Relaxed structures from a DFT study of interstitial O at the coincidence interface of tetragonal MoSi2(110) with β-Si3N4(0001)

They can include metastable forms and reference structures, such as a clean host or a free molecule. Learned potentials proposed many of the starting structures, and made any amorphous part.

A slab (Mo18N32OSi60), relaxed in r2SCAN with the first 23 atoms held:
111
Lattice="6.7653 3.9183 0 -6.7868 3.9183 0 0 0 36.77" pbc="T T F"
N -0.237 2.461 15.292
N -4.623 2.764 15.269
Si 3.913 4.116 15.349
N -2.154 6.42 15.278
Si 1.504 2.248 15.356
Si 1.093 5.274 15.412
N 2.167 3.876 15.477
N 2.047 1.276 16.677
Si -4.085 3.576 16.692
N 4.467 5.071 16.654
Si -1.153 2.476 16.771
N -2.33 3.887 16.775
N 0.05 5.395 16.824
Si -1.728 5.633 16.766
Si 1.743 1.267 18.424
Si 4.189 4.919 18.395
Si -0.14 4.968 18.615
Si -2.494 3.752 18.793
Mo 1.912 6.416 18.927
Mo -0.333 2.449 19.139
Si 2.005 3.74 19.099
Si 6.443 3.812 19.066
Mo -2.563 6.351 19.054
O 1.697 1.265 5.339
N 2.173 3.813 6.506
Si 1.37 2.159 6.594
N -2.121 6.347 6.735
N -0.272 2.511 6.768
N -4.576 2.7 6.777
Si 3.833 3.797 6.91
Si 1.363 5.249 6.944
N 1.943 1.383 8.12
Si -1.316 2.432 8.069
Si -4.135 3.688 8.055
N -2.364 3.854 8.101
N 4.398 4.894 8.125
Si -1.632 5.463 8.066
N 0.138 5.216 8.158
Si 1.419 2.225 9.537
N -0.343 2.392 9.576
N -4.638 2.846 9.585
N 2.178 3.856 9.556
Si 3.953 4.017 9.596
Si 1.141 5.307 9.616
N -2.075 6.339 9.58
N 1.931 1.39 11.01
Si -1.31 2.431 11.002
Si -4.126 3.693 10.995
N -2.358 3.864 11.026
N 4.433 4.899 11.023
N 0.138 5.293 11.05
Si -1.627 5.477 11.008
Si 1.453 2.248 12.448
N -0.313 2.422 12.449
N -4.629 2.835 12.449
N 2.173 3.868 12.502
Si 3.935 4.053 12.461
Si 1.125 5.297 12.489
N -2.107 6.358 12.451
N 1.957 1.385 13.894
Si -1.29 2.444 13.886
Si -4.112 3.683 13.866
N -2.348 3.875 13.949
N 4.435 4.928 13.889
N 0.125 5.304 13.941
Si -1.634 5.499 13.886
Si -3.727 3.094 21.123
Si 5.298 3.088 21.207
Si -3.718 5.694 21.208
Si 0.8 5.721 21.199
Mo 0.808 0.472 21.292
Si -1.465 1.787 21.253
Si 0.806 3.094 21.254
Mo -1.461 4.4 21.274
Mo 3.049 4.416 21.296
Si 1.935 1.134 23.496
Mo -0.325 2.44 23.528
Mo 4.19 2.444 23.521
Si -2.576 3.756 23.454
Si 1.943 3.758 23.472
Si 6.46 3.753 23.468
Si -0.342 5.049 23.477
Si 4.18 5.054 23.509
Mo 1.927 6.364 23.514
Si -3.717 3.094 25.744
Si 0.805 5.713 25.746
Mo 0.813 0.485 25.767
Si -1.442 1.795 25.759
Si 3.076 1.794 25.754
Si 0.802 3.095 25.758
Si 5.32 3.092 25.753
Mo -1.455 4.403 25.764
Mo 3.061 4.402 25.769
Si 1.926 1.127 28.037
Mo -0.321 2.444 28.009
Mo 4.197 2.443 28.008
Si -2.568 3.759 28.037
Si 1.95 3.759 28.041
Si 6.467 3.759 28.039
Si -0.344 5.046 28.035
Si 4.173 5.046 28.038
Mo 1.927 6.362 28.006
Mo 0.814 0.483 30.199
Mo -1.456 4.402 30.199
Mo 3.061 4.403 30.2
Si -1.427 1.81 30.274
Si 3.091 1.81 30.273
Si -3.733 3.076 30.272
Si 0.783 3.075 30.275
Si 5.301 3.076 30.274
Si 0.822 5.729 30.269

A slab (Mo18N32OSi60), relaxed in r2SCAN with the first 23 atoms held:
111
Lattice="6.7653 3.9183 0 -6.7868 3.9183 0 0 0 36.77" pbc="T T F"
N -0.237 2.461 15.292
N -4.623 2.764 15.269
Si 3.913 4.116 15.349
N -2.154 6.42 15.278
Si 1.504 2.248 15.356
Si 1.093 5.274 15.412
N 2.167 3.876 15.477
N 2.047 1.276 16.677
Si -4.085 3.576 16.692
N 4.467 5.071 16.654
Si -1.153 2.476 16.771
N -2.33 3.887 16.775
N 0.05 5.395 16.824
Si -1.728 5.633 16.766
Si 1.743 1.267 18.424
Si 4.189 4.919 18.395
Si -0.14 4.968 18.615
Si -2.494 3.752 18.793
Mo 1.912 6.416 18.927
Mo -0.333 2.449 19.139
Si 2.005 3.74 19.099
Si 6.443 3.812 19.066
Mo -2.563 6.351 19.054
O -0.758 5.728 6.237
N 1.9 4.241 6.421
N -4.9 2.949 6.776
Si 0.786 5.572 6.808
N 0.092 2.342 6.909
N 3.655 2.517 6.882
Si 3.532 4.18 6.894
Si 1.776 2.508 6.976
Si -1.669 5.499 7.721
N -2.332 3.835 7.882
Si -1.183 2.484 8.043
Si -4.104 3.625 8.076
N 4.445 4.98 8.084
N 1.952 1.317 8.276
N 0.073 5.241 8.353
N 2.194 3.833 9.52
Si 3.983 4.011 9.547
N -2.078 6.354 9.466
Si 1.412 2.224 9.649
N -0.332 2.41 9.607
N -4.56 2.799 9.601
Si 1.149 5.296 9.64
Si -1.598 5.503 10.917
Si -1.323 2.44 11.007
Si -4.096 3.682 11.006
N -2.342 3.885 10.985
N 4.435 4.897 10.998
N 1.926 1.368 11.069
N 0.16 5.308 11.081
Si 3.941 4.046 12.441
N -2.098 6.358 12.408
Si 1.447 2.249 12.482
N -0.319 2.423 12.456
N -4.603 2.829 12.459
N 2.173 3.865 12.5
Si 1.131 5.303 12.505
N 1.958 1.382 13.91
Si -1.296 2.443 13.888
Si -4.104 3.684 13.872
N -2.345 3.88 13.944
N 4.434 4.923 13.882
N 0.126 5.312 13.948
Si -1.633 5.508 13.861
Si -3.727 3.094 21.123
Si 5.298 3.088 21.207
Si -3.718 5.694 21.208
Si 0.8 5.721 21.199
Mo 0.808 0.472 21.292
Si -1.465 1.787 21.253
Si 0.807 3.094 21.254
Mo -1.46 4.4 21.274
Mo 3.049 4.416 21.296
Si 1.935 1.134 23.496
Mo -0.325 2.44 23.528
Mo 4.19 2.444 23.521
Si -2.576 3.756 23.454
Si 1.943 3.758 23.472
Si 6.46 3.753 23.468
Si -0.342 5.049 23.477
Si 4.181 5.054 23.508
Mo 1.927 6.364 23.514
Si -3.717 3.094 25.744
Si 0.805 5.713 25.746
Mo 0.813 0.484 25.767
Si -1.442 1.795 25.759
Si 3.076 1.794 25.754
Si 0.802 3.095 25.757
Si 5.32 3.091 25.753
Mo -1.455 4.403 25.763
Mo 3.061 4.402 25.769
Si 1.926 1.127 28.037
Mo -0.321 2.443 28.009
Mo 4.197 2.443 28.008
Si -2.568 3.758 28.037
Si 1.95 3.759 28.041
Si 6.467 3.758 28.039
Si -0.344 5.046 28.035
Si 4.173 5.046 28.038
Mo 1.927 6.361 28.005
Mo 0.814 0.483 30.199
Mo -1.456 4.402 30.198
Mo 3.061 4.402 30.199
Si -1.427 1.81 30.273
Si 3.091 1.81 30.272
Si -3.734 3.076 30.272
Si 0.783 3.075 30.275
Si 5.301 3.075 30.273
Si 0.822 5.728 30.269

A slab (Mo18N32OSi60), relaxed in r2SCAN with the first 23 atoms held:
111
Lattice="6.7653 3.9183 0 -6.7868 3.9183 0 0 0 36.77" pbc="T T F"
N -0.237 2.461 15.292
N -4.623 2.764 15.269
Si 3.913 4.116 15.349
N -2.154 6.42 15.278
Si 1.504 2.248 15.356
Si 1.093 5.274 15.412
N 2.167 3.876 15.477
N 2.047 1.276 16.677
Si -4.085 3.576 16.692
N 4.467 5.071 16.654
Si -1.153 2.476 16.771
N -2.33 3.887 16.775
N 0.05 5.395 16.824
Si -1.728 5.633 16.766
Si 1.743 1.267 18.424
Si 4.189 4.919 18.395
Si -0.14 4.968 18.615
Si -2.494 3.752 18.793
Mo 1.912 6.416 18.927
Mo -0.333 2.449 19.139
Si 2.005 3.74 19.099
Si 6.443 3.812 19.066
Mo -2.563 6.351 19.054
O -5.605 3.952 5.991
N 2.297 4.16 6.31
N -0.425 2.292 6.682
N -4.683 3.022 6.677
N -2.109 6.468 6.731
Si 0.865 1.375 6.865
Si 3.825 3.913 6.884
Si 1.382 5.369 6.876
Si -1.613 5.565 8.028
Si -1.335 2.46 8.07
N -2.308 3.925 8.082
N 0.18 5.317 8.093
N 1.889 1.3 8.202
Si -4.008 3.712 8.175
N 4.317 4.992 8.181
N 2.17 3.851 9.542
Si 1.411 2.26 9.585
N -0.34 2.43 9.566
N -4.576 2.809 9.581
Si 3.942 4.053 9.601
Si 1.141 5.295 9.592
N -2.072 6.375 9.568
N 1.928 1.383 11.014
Si -1.31 2.446 11.008
Si -4.108 3.688 11.019
N -2.353 3.881 11.02
N 4.432 4.916 11.032
N 0.143 5.311 11.02
Si -1.627 5.498 10.998
N -0.31 2.43 12.446
N -4.628 2.833 12.448
N -2.103 6.366 12.444
Si 1.454 2.249 12.461
N 2.174 3.869 12.487
Si 3.94 4.06 12.467
Si 1.123 5.296 12.483
N 1.958 1.383 13.892
Si -1.289 2.448 13.894
Si -4.11 3.681 13.876
N -2.348 3.877 13.939
N 4.436 4.932 13.888
N 0.125 5.305 13.928
Si -1.636 5.503 13.888
Si -3.727 3.094 21.124
Si 5.297 3.089 21.207
Si -3.718 5.695 21.209
Si 0.799 5.722 21.201
Mo 0.808 0.473 21.291
Si -1.466 1.788 21.253
Si 0.806 3.095 21.254
Mo -1.461 4.4 21.274
Mo 3.048 4.416 21.296
Si 1.935 1.134 23.497
Mo -0.325 2.44 23.528
Mo 4.189 2.444 23.522
Si -2.577 3.756 23.455
Si 1.943 3.759 23.473
Si 6.459 3.753 23.468
Si -0.343 5.049 23.478
Si 4.18 5.054 23.509
Mo 1.926 6.365 23.515
Si -3.718 3.095 25.745
Si 0.804 5.714 25.747
Mo 0.812 0.485 25.767
Si -1.443 1.795 25.76
Si 3.075 1.794 25.755
Si 0.801 3.095 25.758
Si 5.319 3.092 25.753
Mo -1.456 4.404 25.764
Mo 3.06 4.403 25.769
Si 1.925 1.128 28.037
Mo -0.322 2.444 28.009
Mo 4.196 2.443 28.009
Si -2.568 3.759 28.037
Si 1.949 3.759 28.041
Si 6.467 3.759 28.039
Si -0.345 5.046 28.035
Si 4.172 5.047 28.038
Mo 1.926 6.362 28.006
Mo 0.813 0.484 30.199
Mo -1.457 4.403 30.199
Mo 3.06 4.403 30.2
Si -1.427 1.811 30.274
Si 3.09 1.81 30.273
Si -3.735 3.076 30.272
Si 0.782 3.076 30.275
Si 5.3 3.076 30.274
Si 0.821 5.729 30.27

A slab (Mo18N32OSi60), relaxed in r2SCAN with the first 23 atoms held:
111
Lattice="6.7653 3.9183 0 -6.7868 3.9183 0 0 0 36.77" pbc="T T F"
N -0.237 2.461 15.292
N -4.623 2.764 15.269
Si 3.913 4.116 15.349
N -2.154 6.42 15.278
Si 1.504 2.248 15.356
Si 1.093 5.274 15.412
N 2.167 3.876 15.477
N 2.047 1.276 16.677
Si -4.085 3.576 16.692
N 4.467 5.071 16.654
Si -1.153 2.476 16.771
N -2.33 3.887 16.775
N 0.05 5.395 16.824
Si -1.728 5.633 16.766
Si 1.743 1.267 18.424
Si 4.189 4.919 18.395
Si -0.14 4.968 18.615
Si -2.494 3.752 18.793
Mo 1.912 6.416 18.927
Mo -0.333 2.449 19.139
Si 2.005 3.74 19.099
Si 6.443 3.812 19.066
Mo -2.563 6.351 19.054
O 3.127 4.185 5.639
N 1.846 3.937 6.307
N -0.39 2.352 6.692
N -4.728 2.869 6.705
N -1.917 6.316 6.707
Si 4.29 3.883 6.781
Si 1.203 2.397 6.888
Si 1.205 5.438 6.918
Si -4.146 3.696 8.036
N 1.984 1.467 8.1
Si -1.344 2.439 8.076
N -2.387 3.855 8.077
N 4.405 4.894 8.142
Si -1.625 5.441 8.099
N 0.129 5.196 8.209
Si 1.428 2.261 9.591
N -0.337 2.405 9.564
N -4.649 2.871 9.561
N 2.173 3.87 9.552
Si 3.942 4.01 9.588
Si 1.14 5.314 9.633
N -2.1 6.33 9.578
N 1.938 1.391 11.011
Si -1.311 2.431 11.005
Si -4.115 3.689 10.995
N -2.353 3.862 11.021
N 4.43 4.898 11.009
Si -1.632 5.478 11.018
N 0.135 5.304 11.054
N -0.311 2.418 12.444
N -4.626 2.836 12.44
N -2.112 6.361 12.45
Si 1.453 2.25 12.462
N 2.171 3.87 12.491
Si 3.936 4.057 12.461
Si 1.123 5.301 12.497
N 1.958 1.383 13.89
Si -1.289 2.445 13.892
Si -4.109 3.679 13.871
N -2.346 3.875 13.939
N 4.434 4.93 13.882
N 0.123 5.306 13.937
Si -1.637 5.501 13.893
Si -3.727 3.094 21.124
Si 5.297 3.089 21.207
Si -3.718 5.695 21.209
Si 0.799 5.722 21.201
Mo 0.808 0.473 21.291
Si -1.466 1.788 21.253
Si 0.806 3.095 21.254
Mo -1.461 4.4 21.274
Mo 3.048 4.416 21.296
Si 1.935 1.134 23.497
Mo -0.325 2.44 23.528
Mo 4.19 2.444 23.522
Si -2.577 3.756 23.455
Si 1.942 3.759 23.473
Si 6.459 3.753 23.468
Si -0.343 5.049 23.478
Si 4.18 5.055 23.509
Mo 1.926 6.365 23.514
Si -3.717 3.095 25.745
Si 0.805 5.714 25.747
Mo 0.813 0.485 25.767
Si -1.443 1.796 25.76
Si 3.075 1.794 25.755
Si 0.802 3.096 25.758
Si 5.319 3.092 25.753
Mo -1.456 4.404 25.764
Mo 3.061 4.403 25.769
Si 1.925 1.128 28.037
Mo -0.322 2.444 28.009
Mo 4.196 2.443 28.009
Si -2.568 3.759 28.037
Si 1.949 3.76 28.041
Si 6.467 3.759 28.039
Si -0.345 5.047 28.035
Si 4.172 5.047 28.038
Mo 1.926 6.362 28.006
Mo 0.813 0.484 30.199
Mo -1.457 4.403 30.199
Mo 3.06 4.403 30.2
Si -1.427 1.811 30.274
Si 3.09 1.811 30.273
Si -3.734 3.077 30.272
Si 0.782 3.076 30.275
Si 5.3 3.076 30.274
Si 0.821 5.729 30.27

A slab (Mo18N32OSi60), relaxed in r2SCAN with the first 23 atoms held:
111
Lattice="6.7653 3.9183 0 -6.7868 3.9183 0 0 0 36.77" pbc="T T F"
N -0.237 2.461 15.292
N -4.623 2.764 15.269
Si 3.913 4.116 15.349
N -2.154 6.42 15.278
Si 1.504 2.248 15.356
Si 1.093 5.274 15.412
N 2.167 3.876 15.477
N 2.047 1.276 16.677
Si -4.085 3.576 16.692
N 4.467 5.071 16.654
Si -1.153 2.476 16.771
N -2.33 3.887 16.775
N 0.05 5.395 16.824
Si -1.728 5.633 16.766
Si 1.743 1.267 18.424
Si 4.189 4.919 18.395
Si -0.14 4.968 18.615
Si -2.494 3.752 18.793
Mo 1.912 6.416 18.927
Mo -0.333 2.449 19.139
Si 2.005 3.74 19.099
Si 6.443 3.812 19.066
Mo -2.563 6.351 19.054
O 1.774 3.017 5.434
N 1.022 3.96 6.535
N -0.503 1.663 6.748
Si 1.112 2.272 6.736
N -5.042 2.929 6.722
N -1.179 6.4 6.749
Si 0.645 5.625 6.867
Si 5.49 4.107 7.047
N -2.439 3.837 7.929
Si -4.272 3.679 7.976
N 1.954 1.488 8.06
Si -1.432 2.414 8.121
N 4.44 4.799 8.188
Si -1.626 5.391 8.174
N 0.044 5.111 8.413
Si 1.425 2.262 9.546
N -0.358 2.407 9.53
N -4.648 2.851 9.544
N 2.153 3.856 9.611
Si 3.879 3.978 9.599
N -2.177 6.295 9.573
Si 1.141 5.285 9.673
N 1.911 1.381 10.987
Si -1.322 2.412 10.997
Si -4.131 3.686 10.976
N -2.359 3.85 10.986
N 4.424 4.876 11.005
Si -1.634 5.464 11.026
N 0.128 5.318 11.098
Si 1.449 2.245 12.447
N -0.318 2.411 12.431
N -4.621 2.834 12.436
N -2.129 6.35 12.449
N 2.164 3.867 12.507
Si 3.926 4.051 12.465
Si 1.12 5.304 12.517
N 1.953 1.381 13.884
Si -1.289 2.442 13.888
Si -4.11 3.68 13.867
N -2.345 3.873 13.932
N 4.435 4.927 13.882
Si -1.64 5.499 13.895
N 0.12 5.31 13.95
Si -3.727 3.094 21.124
Si 5.297 3.089 21.207
Si -3.718 5.695 21.209
Si 0.799 5.722 21.201
Mo 0.807 0.473 21.291
Si -1.466 1.788 21.253
Si 0.806 3.095 21.255
Mo -1.461 4.4 21.274
Mo 3.048 4.416 21.296
Si 1.934 1.135 23.497
Mo -0.326 2.44 23.528
Mo 4.189 2.445 23.522
Si -2.577 3.757 23.455
Si 1.942 3.759 23.473
Si 6.459 3.754 23.468
Si -0.343 5.05 23.478
Si 4.179 5.055 23.509
Mo 1.926 6.365 23.515
Si -3.718 3.095 25.745
Si 0.804 5.714 25.747
Mo 0.812 0.485 25.767
Si -1.443 1.796 25.76
Si 3.075 1.795 25.755
Si 0.801 3.096 25.758
Si 5.318 3.092 25.753
Mo -1.456 4.404 25.764
Mo 3.06 4.403 25.769
Si 1.925 1.128 28.037
Mo -0.322 2.444 28.009
Mo 4.196 2.443 28.008
Si -2.569 3.759 28.037
Si 1.949 3.76 28.041
Si 6.466 3.759 28.039
Si -0.345 5.047 28.035
Si 4.172 5.047 28.038
Mo 1.926 6.362 28.006
Mo 0.813 0.484 30.199
Mo -1.457 4.403 30.199
Mo 3.06 4.403 30.2
Si -1.428 1.811 30.274
Si 3.09 1.811 30.273
Si -3.735 3.077 30.272
Si 0.782 3.076 30.275
Si 5.3 3.076 30.274
Si 0.82 5.729 30.269
